Computed values

Cu solute atom in the Σ9 (221)/[1-10] symmetric tilt GB of face-centred cubic Rh (0.87 nm² per solute atom) was studied in DFT (r2SCAN) (remark: this method missed its lab check), where its segregation energy at the most stable site, relative to a substitutional site in bulk Rh (negative = favorable segregation) equals -0.13 eV.